| formula | case | functional | remark | result |
|---|---|---|---|---|
| gaseous InMe2(O2CH)⁻ | doublet, rearranged, anion of: (formato)dimethylindium | ωB97X-D3(BJ) | - | q$_{Hirshfeld}$(In) 0.24 e; Hirshfeld spin population ρ$_{spin}$(In) 0.73 |
| clean Si(001)-2×1, strained by +1.5% in its plane | reaction C (adatom) + Si (top layer) → C (top layer) + Si (adatom) (an adatom's exchange into the top layer), 2.44 nm² cell | transition-state theory on RPBE//r2SCAN+rVV10 | not checked against measurements; a bare dimer is flat rather than buckled in some state; on this stretched face a flat dimer may be lower | log10 k$_{IS}$→TS (k in s⁻¹, IS = start of the path) at 400 °C 7.5; log10 k$_{IS}$→TS (k in s⁻¹, IS = start of the path) at 600 °C 8.8; log10 k$_{IS}$→TS (k in s⁻¹, IS = start of the path) at 800 °C 9.6; log10 k$_{IS}$→TS (k in s⁻¹, IS = start of the path) at 1000 °C 10.1 |